Within HSE, a Si dangling bond (backed by three O) with added Br near the interface of SiO2 on Si0.75Ge0.25(001) strained to Si (within non-crystalline SiO₂, 3.6 Å from interface no. 2) (remark: one site in one model; shallow levels aren't counted; a lower structure may be missing) is found to have a lowest-energy charge state over the entire Si₀.₇₅Ge₀.₂₅ bandgap of 0.00 e.